First-principles data

La3ONSe2 (space group C2/m) / DFT-r2SCAN / C44 43.6 GPa / C55 15.5 GPa / C66 37.7 GPa / C15 15.8 GPa / C25 15.6 GPa / C35 27.6 GPa
Na₂NiF₅ (space group #15) / r2SCAN+U / energy separation to the next valence band of the same spin 0.43 eV
As16Te3 (space group R-3m) / r2SCAN+rVV10 / incompressibility 42 GPa
TiPd2Au6 (space group C2/m) / DFT-r2SCAN / average Bader volume of Ti 9.7 Å3 / average Bader volume of Pd 16.0 Å3 / average Bader volume of Au 18.0 Å3
RbAuThS₃ (space group #63) / DFT-HSE06 / calculated minimum direct energy gap 3.15 eV / calculated band gap including spin-orbit coupling 3.12 eV / calculated minimum direct band gap with spin-orbit coupling 3.12 eV
Ti₆Sn₂S (space group #189) / DFT-r2SCAN / average Bader charge of Ti 0.87 e / average Bader charge of Sn -1.60 e / average Bader charge of S -2.05 e
ZrPdAl₂ (space group #63) / DFT-r2SCAN / cell volume per atom 17.0 Å³/atom
CuMg(SeO₄)₂ (space group #14) / r2SCAN+U / formation energy from the elements -1.24 eV atom⁻¹